Computed values

yttrium scandate (Pnma) (+4.5% (001) biaxial strain, out-of-plane dimension fixed) was studied in MACE-MPA-0 (machine-learned potential), where its strain-induced change in total energy equals 52.86 meV atom⁻¹ and its average in-plane normal stress (+ tensile, − compressive) equals 13.49 GPa.
ordered MoS1.5Se0.5 (P-3m1) (applied [1-100]–[11-20] shear of +3%) was studied in MACE-MPA-0+D3(BJ) (machine-learned potential), where its strain-induced change in total energy equals 5.413 meV atom⁻¹ and its shearing stress (τ) equals 3.140 GPa.
In5Ga2PAs6 (R3m) (-0.75% equibiaxial strain in (0001)) was studied in SevenNet-0 (machine-learned potential), where its strain-induced change in total energy equals 0.893 meV atom⁻¹ and its average in-plane normal stress (+ tensile, − compressive) equals -0.706 GPa.
Within PET-OMat-S (machine-learned potential), GeSiN2O (Cm) (+1.5% biaxial strain in the (001) plane) is found to have a strain-induced change in total energy of 4.704 meV atom⁻¹ and an average in-plane normal stress (+ tensile, − compressive) of 4.152 GPa.